- cubic Ir (110)/rhombohedral NaLuS<sub>2</sub> (10-14) stack: r2SCAN+rVV10 with HSE06 band edges (remark: this method failed a lab check: a barrier's change between two metals on one substrate) n-type Schottky barrier height 1.26 eV, p-type Schottky barrier height 1.99 eV
- amorphous HfO2 on GaAs: r2SCAN with hybrid band edges, after melting in r2SCAN (remark: this method failed its lab check) conduction band offset (CBO, HfO<sub>2</sub> minus GaAs) 2.107 eV, valence band offset (VBO, barrier for holes from GaAs into HfO<sub>2</sub>) 2.893 eV; vs experiment: the interface of GaAs with HfO2: valence band offset = 2.59 eV (GaAs's edge is the higher, film, HR-XPS core-level); the interface of HfO2 with GaAs: conduction band offset = 1.9 eV (in size)
- film of Er<sub>5</sub>Si<sub>3</sub> on Si (001): r2SCAN with HSE06 band edges (remark: this method failed its lab check; 4f levels left out) n-type Schottky barrier height 0.24 eV, p-type Schottky barrier height 0.88 eV
- single-layer WSe<sub>2</sub>–Sc<sub>0.6</sub>Zr<sub>0.4</sub>O<sub>1.7</sub> interface: r2SCAN with hybrid band edges (remark: a learned potential made the glass; this method failed its lab check) conduction band offset (CBO, Sc<sub>0.6</sub>Zr<sub>0.4</sub>O<sub>1.7</sub> minus WSe<sub>2</sub>) 1.567 eV, valence band offset (VBO, barrier for holes from WSe<sub>2</sub> into Sc<sub>0.6</sub>Zr<sub>0.4</sub>O<sub>1.7</sub>) 2.307 eV
- film of Ta<sub>2</sub>Si on Si (001), with interfacial S: r2SCAN with HSE06 band edges (remark: this method failed its lab check) n-type Schottky barrier height 0.29 eV, p-type Schottky barrier height 0.83 eV
- film of Pd<sub>5</sub>B<sub>2</sub> on Ge (110): r2SCAN with HSE06 band edges (remark: this method failed its lab check) n-type Schottky barrier height 0.63 eV, p-type Schottky barrier height 0.03 eV
- cubic TiW (110) [bcc (110)]/tetragonal LuVO<sub>4</sub> (100) stack: r2SCAN+rVV10 with HSE06 band edges (remark: this method failed a lab check: a barrier's change between two metals on one substrate) n-type Schottky barrier height 0.51 eV, p-type Schottky barrier height 3.91 eV
- hexagonal Ru (0001)/trirutile Bi<sub>2</sub>MgO<sub>6</sub> (101) stack: r2SCAN+rVV10 with HSE06 band edges (remark: this method failed a lab check: a barrier's change between two metals on one substrate) n-type Schottky barrier height -0.60 eV, p-type Schottky barrier height 1.66 eV
- film of LaSi on Si (110), with interfacial Zn: r2SCAN with HSE06 band edges (remark: this method failed its lab check) n-type Schottky barrier height 0.43 eV, p-type Schottky barrier height 0.69 eV
- Rh on AlN(0001): r2SCAN with HSE06 band edges (remark: this method failed its lab check) n-type Schottky barrier height 3.13 eV, p-type Schottky barrier height 2.48 eV
- film of Y<sub>5</sub>Si<sub>3</sub> on 6H-SiC (000-1): r2SCAN with HSE06 band edges (remark: this method failed its lab check) n-type Schottky barrier height 2.38 eV, p-type Schottky barrier height 0.53 eV
- I4/mcm Hf2Ge(211) on Fm-3m CaO(100): r2SCAN+rVV10 with HSE06 band edges (remark: this method failed a lab check: a barrier's change between two metals on one substrate) n-type Schottky barrier height 1.07 eV, p-type Schottky barrier height 4.24 eV
- B2 ErMg (100)/tetragonal InGaAs<sub>2</sub> (001) [zincblende (100)] stack: r2SCAN+rVV10 with HSE06 band edges (remark: this method failed a lab check: a barrier's change between two metals on one substrate; 4f levels left out) n-type Schottky barrier height 0.04 eV, p-type Schottky barrier height 0.52 eV
- single-layer WSSe (S side down)/TiS<sub>2</sub> interface: r2SCAN+rVV10 with HSE06 band edges (remark: this method failed a lab check: a barrier's change between two contacts, against spectra) n-type Schottky barrier height 1.711 eV, p-type Schottky barrier height 0.219 eV
- P4/mmm FePt(001) on P-4m2 AlGaAs2(112) [zincblende (110)]: r2SCAN+rVV10 with HSE06 band edges (remark: this method failed a lab check: a barrier's change between two metals on one substrate) n-type Schottky barrier height 0.85 eV, p-type Schottky barrier height 0.90 eV
- film of CuZn on Ge (001): r2SCAN with HSE06 band edges (remark: this method failed its lab check) n-type Schottky barrier height 0.53 eV, p-type Schottky barrier height 0.12 eV
- hexagonal NdGa<sub>2</sub> (10-11)/orthorhombic Sr<sub>2</sub>PdO<sub>3</sub> (001) stack: r2SCAN+rVV10 with HSE06 band edges (remark: this method failed a lab check: a barrier's change between two metals on one substrate; 4f levels left out) n-type Schottky barrier height 0.44 eV, p-type Schottky barrier height 1.59 eV
- film of LaPt<sub>5</sub> on ZnTe (001): r2SCAN with HSE06 band edges (remark: this method failed its lab check) n-type Schottky barrier height 1.36 eV, p-type Schottky barrier height 0.60 eV
- Sn (100)/LaPO<sub>4</sub> (010) stack: r2SCAN+rVV10 with HSE06 band edges n-type Schottky barrier height 3.36 eV
- Ir2Si on Ge(001): r2SCAN with HSE06 band edges n-type Schottky barrier height 0.80 eV, p-type Schottky barrier height -0.15 eV
- film of Be on AlGaAs<sub>2</sub> (110): r2SCAN with HSE06 band edges (remark: this method failed a lab check: a barrier's change between two contacts on one III–V crystal; this method failed a lab check: a barrier's change between two nitrides or other such compounds on Si or Ge) n-type Schottky barrier height 0.64 eV, p-type Schottky barrier height 1.10 eV
- cubic CoSi (100)/hexagonal CdS (11-20) stack: r2SCAN+rVV10 with HSE06 band edges (remark: this method failed a lab check: a barrier's change between two metals on one substrate) n-type Schottky barrier height 0.30 eV, p-type Schottky barrier height 1.89 eV
- film of VSi<sub>2</sub> on Ge (110): r2SCAN with HSE06 band edges n-type Schottky barrier height 0.62 eV, p-type Schottky barrier height 0.03 eV
- Te_Si substitutional defect at the Si(110)/C49-TiSi<sub>2</sub>(021) interface, sheet concentration of 1.19×10¹⁴ atoms/cm²: DFT-r2SCAN (remark: an idealized interface; this method failed its lab check) electron Schottky barrier height 0.16 eV, Schottky barrier height for holes 0.62 eV